Task: estimate the ωB97M-V/SMD//B3LYP-D4 with no outer waters result for [Zr(C₆H₆NO₆)(OH)(H₂O)₃](aq) (dodecahedral, singlet, ligand bound by 1 amine N and 3 carboxyl O; ligand, in any protonation state: nitrilotriacetate).
Answer: partial charge on Zr from IAO population analysis 1.71 e, intrinsic atomic orbital charge on the nitrilotriacetate ligand -1.80 e, IAO fragment charge of the hydroxido ligand -0.45 e, average H2O ligand charge (IAO) 0.18 e and most positive IAO partial charge among the hydrogen atoms 0.442 e

Task: estimate the ωB97M-V/SMD//B3LYP-D4 with no outer waters result for [Zr(C₇H₅O₂)(OH)₃(H₂O)₂](aq) (distorted octahedral, singlet, ligand bound by 1 carboxyl O; ligand, in any protonation state: benzoate).
Answer: partial charge on Zr from IAO population analysis 1.72 e, intrinsic atomic orbital charge on the benzoate ligand -0.58 e, mean IAO partial charge on the OH ligands -0.46 e, average H2O ligand charge (IAO) 0.13 e and most positive IAO partial charge among the hydrogen atoms 0.436 e

Q: What does ωB97M-V/SMD//B3LYP-D4 with no outer waters give for [Zr(C₄H₂O₄)(OH)₂(H₂O)₂](aq) (distorted octahedral, singlet, ligand bound by 2 carboxyl O; ligand, in any protonation state: maleate)?
A: The partial charge on Zr from IAO population analysis is 1.74 e, the intrinsic atomic orbital charge on the maleate ligand is -1.26 e, the mean IAO partial charge on the OH ligands is -0.41 e, the average H2O ligand charge (IAO) is 0.17 e and the most positive IAO partial charge among the hydrogen atoms is 0.446 e.